Task: estimate the r2SCAN+D3(BJ) result for a free-standing 2D crystal of 1T-titanium diselenide [P-3m1, #164] (1 ML).
Answer: formation energy -1.21 eV/atom

Task: estimate the MEAM (force field) result for the (001) surface of CoAl6 [Immm] (9.8 Å film).
Answer: surface energy 0.95 J/m2

Q: What does DFT-r2SCAN give for Al4AsSb3 [Pmm2, #25]?
A: The volume is 27.8 Å³/atom.

Task: estimate the DFT-PBEsol result for Ni3Ag [Pm-3m, #221].
Answer: bulk modulus 189 GPa